Relaxed structures from a DFT study of CHCCHCHCC adsorbed on Al-terminated D023-ZrAl3(110)

They can include metastable forms and reference structures, such as a clean host or a free molecule. Learned potentials proposed many of the starting structures, and made any amorphous part.

A slab (Al66C6H3Zr18), relaxed in rev-vdW-DF2 with the first 48 atoms held:
93
Lattice="12.1265 0 0 -0.2084 12.1247 0 0 0 25" pbc="T T F"
Al 6.063 0 6
Al 0.993 1.01 6
Al 8.05 2.021 6
Al 2.979 3.031 6
Al 10.036 4.042 6
Al 4.966 5.052 6
Al -0.104 6.062 6
Al 6.952 7.073 6
Al 1.882 8.083 6
Al 8.938 9.094 6
Al 3.869 10.104 6
Al 10.925 11.114 6
Al 3.529 0.505 7.417
Zr 10.662 1.439 7.417
Zr 5.437 2.602 7.417
Al 0.444 3.537 7.417
Al 7.502 4.546 7.417
Zr 2.508 5.481 7.417
Zr 9.41 6.644 7.417
Al 4.416 7.579 7.417
Al 11.474 8.588 7.417
Zr 6.481 9.523 7.417
Zr 1.256 10.685 7.417
Al 8.389 11.62 7.417
Al 6.063 0 8.834
Al 0.993 1.01 8.834
Al 8.05 2.021 8.834
Al 2.979 3.031 8.834
Al 10.036 4.042 8.834
Al 4.966 5.052 8.834
Al -0.104 6.062 8.834
Al 6.952 7.073 8.834
Al 1.882 8.083 8.834
Al 8.938 9.094 8.834
Al 3.869 10.104 8.834
Al 10.925 11.114 8.834
Zr 3.451 0.581 10.25
Al 10.584 1.516 10.25
Al 5.515 2.525 10.25
Zr 0.522 3.46 10.25
Zr 7.423 4.623 10.25
Al 2.43 5.558 10.25
Al 9.488 6.567 10.25
Zr 4.495 7.502 10.25
Zr 11.396 8.665 10.25
Al 6.403 9.599 10.25
Al 1.334 10.608 10.25
Zr 8.467 11.543 10.25
Al 6.061 0.004 11.586
Al 8.066 2.031 11.572
Al -0.102 6.045 11.588
Al 3.845 10.095 11.636
Al 2.996 3.053 11.701
Al 10.038 3.997 11.67
Al 4.986 5.079 11.727
Al 6.935 7.05 11.727
Al 1.885 8.101 11.661
Al 8.928 9.068 11.719
Al 10.897 11.09 11.673
Al 1.036 1.068 11.759
Zr 1.219 10.718 13.036
Zr 10.684 1.365 13.084
Zr 5.491 2.617 13.052
Zr 2.519 5.542 13.064
Zr 9.413 6.547 13.064
Zr 6.402 9.514 13.058
Al 3.547 0.604 13.217
Al 0.551 3.53 13.211
Al 11.391 8.54 13.277
Al 8.398 11.47 13.338
Al 7.53 4.515 13.506
Al 4.396 7.59 13.46
Al 8.082 1.866 14.229
Al 6.055 0.002 14.252
Al -0.09 6.057 14.259
Al 10.255 3.967 14.447
Al 3.842 10.237 14.414
Al 2.971 3.023 14.499
Al 4.988 5.076 14.547
Al 6.92 7.029 14.543
Al 1.753 8.141 14.493
Al 8.873 8.989 14.502
Al 10.794 10.878 14.533
Al 1.126 1.047 14.663
C 1.999 10.026 15.17
C 10.281 2.183 15.409
C 1.056 11.069 15.408
C 11.336 1.183 15.454
H 9.487 2.012 16.173
C 11.278 0.021 16.311
C -0.052 11.106 16.319
H -0.128 10.342 17.103
H 10.29 12.08 17.082

A slab (Al66C6H3Zr18), relaxed in rev-vdW-DF2 with the first 48 atoms held:
93
Lattice="12.1265 0 0 -0.2084 12.1247 0 0 0 25" pbc="T T F"
Al 6.063 0 6
Al 0.993 1.01 6
Al 8.05 2.021 6
Al 2.979 3.031 6
Al 10.036 4.042 6
Al 4.966 5.052 6
Al -0.104 6.062 6
Al 6.952 7.073 6
Al 1.882 8.083 6
Al 8.938 9.094 6
Al 3.869 10.104 6
Al 10.925 11.114 6
Al 3.529 0.505 7.417
Zr 10.662 1.439 7.417
Zr 5.437 2.602 7.417
Al 0.444 3.537 7.417
Al 7.502 4.546 7.417
Zr 2.508 5.481 7.417
Zr 9.41 6.644 7.417
Al 4.416 7.579 7.417
Al 11.474 8.588 7.417
Zr 6.481 9.523 7.417
Zr 1.256 10.685 7.417
Al 8.389 11.62 7.417
Al 6.063 0 8.834
Al 0.993 1.01 8.834
Al 8.05 2.021 8.834
Al 2.979 3.031 8.834
Al 10.036 4.042 8.834
Al 4.966 5.052 8.834
Al -0.104 6.062 8.834
Al 6.952 7.073 8.834
Al 1.882 8.083 8.834
Al 8.938 9.094 8.834
Al 3.869 10.104 8.834
Al 10.925 11.114 8.834
Zr 3.451 0.581 10.25
Al 10.584 1.516 10.25
Al 5.515 2.525 10.25
Zr 0.522 3.46 10.25
Zr 7.423 4.623 10.25
Al 2.43 5.558 10.25
Al 9.488 6.567 10.25
Zr 4.495 7.502 10.25
Zr 11.396 8.665 10.25
Al 6.403 9.599 10.25
Al 1.334 10.608 10.25
Zr 8.467 11.543 10.25
Al 8.06 2.021 11.591
Al 10.034 4.027 11.593
Al 12.02 6.062 11.594
Al 1.884 8.091 11.594
Al 3.858 10.099 11.592
Al 5.855 12.12 11.592
Al 1.003 1.021 11.72
Al 2.976 3.025 11.724
Al 4.979 5.064 11.711
Al 6.94 7.058 11.717
Al 8.953 9.111 11.746
Al 10.92 11.117 11.699
Zr 5.483 2.594 13.032
Zr 2.503 5.522 13.034
Zr 9.407 6.591 13.038
Zr 6.432 9.516 13.031
Zr 10.713 1.402 13.202
Zr 1.202 10.733 13.207
Al 8.348 11.576 13.234
Al 3.598 0.527 13.271
Al 0.475 3.599 13.275
Al 11.419 8.542 13.26
Al 7.446 4.586 13.396
Al 4.457 7.525 13.391
Al 8.047 2.018 14.262
Al 10.028 4.045 14.258
Al 12.018 6.071 14.284
Al 1.88 8.08 14.266
Al 3.87 10.092 14.259
Al 5.872 12.111 14.284
Al 1.255 1.26 14.452
Al 3.053 3.097 14.533
Al 4.978 5.064 14.525
Al 6.898 7.019 14.534
Al 10.713 10.905 14.483
Al 8.788 8.896 14.629
C 11.637 0.596 15.303
C 0.337 11.634 15.254
C 9.528 10.035 16.05
H 0.694 11.266 16.23
C 11.087 0.992 16.601
C 9.829 10.996 16.79
H 11.242 2.014 16.963
C 10.367 0.113 17.36
H 9.983 0.379 18.347
